Simulation summary

r²SCAN+U predicts that Ni2CoTeO6 (R3) has a formation energy from the elements of -1.3 eV per atom. r²SCAN predicts that Ba2ScPd3As4 (P-4m2) has a formation energy from the elements of -1.0 eV per atom. r²SCAN+rVV10 gives Ta₂NbTe₄Se₂ (P3m1) a formation energy from the elements of -0.6 eV per atom. r²SCAN gives PdBr₃F (C2/m) a formation energy from the elements of -0.5 eV per atom. r²SCAN predicts that VNi₄Zn (C2/m) has a formation energy from the elements of -0.1 eV per atom. r²SCAN+rVV10 predicts that Ac₄AuS₇ (C2/m) has a formation energy from the elements of -2.1 eV per atom. r²SCAN predicts that Sc5Pd2In4 (Pbam) has a formation energy from the elements of -0.7 eV per atom. r²SCAN predicts that Ca₂Y₃Si₃O₁₃ (P6₃/m) has a formation energy from the elements of -3.4 eV per atom. r²SCAN predicts that BaZnAlF₇ (P2₁/c) has a formation energy from the elements of -3.6 eV per atom. r²SCAN+rVV10 predicts that CsGdSeS (P6̄m2) has a formation energy from the elements of -2.1 eV per atom. r²SCAN+rVV10 predicts that ZnInCl₅ (C2/c) has a formation energy from the elements of -1.4 eV per atom. r²SCAN predicts that Ni₃CuBe₂ (P4/mmm) has a formation energy from the elements of -0.3 eV per atom. r²SCAN predicts that Sc₂PdPt₃Si₄ (P4̄m2) has a formation energy from the elements of -1.0 eV per atom. r²SCAN gives Pd₃Zn₅ (Cmmm) a formation energy from the elements of -0.5 eV per atom. r²SCAN+rVV10 predicts that Na₂Tl₃Br₅ (C2/m) has a formation energy from the elements of -1.3 eV per atom. r²SCAN+rVV10 predicts that C₁₄H₁₁ClN₂O (P1̄) has a formation energy from the elements of -0.1 eV per atom. r²SCAN+rVV10 gives La₄GaNTe (Cmcm) a formation energy from the elements of -1.1 eV per atom. r²SCAN gives Hf₄Fe₃Zn (P4/mmm) a formation energy from the elements of -0.2 eV per atom. r²SCAN gives CoMn₂Te₄ (Fd3̄m) a formation energy from the elements of -0.3 eV per atom. r²SCAN+rVV10 gives LaPd₂Bi₂ (P2₁/m) a formation energy from the elements of -0.7 eV per atom. r²SCAN gives TiMnNi₂Ir₂Al₂ (P4̄m2) a formation energy from the elements of -0.8 eV per atom. r²SCAN gives FePd₁₂Sn₃ (P4/mmm) a formation energy from the elements of -0.4 eV per atom. r²SCAN predicts that BaCd₂Ti₂O₇ (Imm2) has a formation energy from the elements of -2.6 eV per atom. r²SCAN predicts that Ni₈In₂P (P4/mmm) has a formation energy from the elements of -0.2 eV per atom. r²SCAN gives Rb2KCuF6 (Fm-3m) a formation energy from the elements of -2.6 eV per atom. r²SCAN predicts that Ba₂Mg₁₂Si₇ (P3̄) has a formation energy from the elements of -0.3 eV per atom. r²SCAN+rVV10 gives LaB (Cmcm) a formation energy from the elements of -0.4 eV per atom. r²SCAN+rVV10 predicts that In4I3Cl (Cmmm) has a formation energy from the elements of -0.6 eV per atom. r²SCAN+rVV10 gives Fr₂LiNbSe₄ (Fddd) a formation energy from the elements of -1.3 eV per atom. r²SCAN gives Y₆Se₃S₂ (C2/m) a formation energy from the elements of -1.9 eV per atom. r²SCAN gives TiAg₂ (P4/nmm) a formation energy from the elements of 0.0 eV per atom. r²SCAN predicts that ErNiIn (P6̄2m) has a formation energy from the elements of -0.6 eV per atom.